Simulation summary

[WO2(HPO4)(OH)(H2O)2]⁻ in aqueous solution, distorted octahedral, singlet, ligand bound by 1 phosphoryl O, protonated at phosphoryl O; ligand, in any protonation state: phosphate by B3LYP-D4/C-PCM with no outer waters → bond length from W to the ligand's phosphoryl O 1.971 Å, W–oxo bond length 1.737 Å, bond length R(W–OH) 1.929 Å, shortest bond distance between tungsten and an aqua ligand 2.303 Å, maximum W–O distance to coordinated water 2.361 Å